{"formula": "alpha-cristobalite SiO2 (101) surface carrying 4.9 × 10¹⁴ single silanols/cm²", "case": "band of the bend of OH bonded to Si (one mode per cell) at the reacting site after the step O-H* + HfCp(NMe2)3 → O-Hf(NMe2)3* + CpH, 1.6 nm² per periodic cell", "xc": "rev-vdW-DF2", "remark": "such values missed their lab check in r2SCAN+rVV10; the product may have lower forms", "harmonic wavenumber [cm-1]": 1229}